| Formula | System | Theory | Remark | log10 k_fwd (k_fwd in s⁻¹, adsorbed reactant) at 400 °C |
|---|---|---|---|---|
| a-SiO₂ slab with 4.1 surface OH per nm² | reaction O-H* + MoOCl4 → O-MoOCl3* + HCl at a full inhibitor layer of trimethoxy(propyl)silane (bound by Si(nPr)(OMe)3 + H* → SiC5H13O2* + CH4O; 2.8 per nm²), A = 1.45 nm², P = 10 Pa | transition-state theory on rev-vdW-DF2//r²SCAN+rVV10 | not checked against measurements; one patch of a glass that a learned potential made; the slab has a lower form; with estimated vibrations | -10.2 |